Task: estimate the r²SCAN result for Ba3In2F12 [P4/mbm].
Answer: shear modulus 27 GPa and Young's modulus 72 GPa

Task: estimate the r2SCAN+rVV10 result for B2TeS2 [P2/m].
Answer: density 3.95 g/cm³, energy above competing phases 27 meV/atom, cohesive energy 4.62 eV/atom and states at Fermi level 0.10 per eV per atom